DFT results

* TaN [P-6m2], WC-type structure, in tension along [2-1-10], other stresses relaxed: r2SCAN meta-GGA lowest phonon frequency at 20% tensile strain (small-supercell wavevectors, translational modes excluded, negative if imaginary) 1.69 THz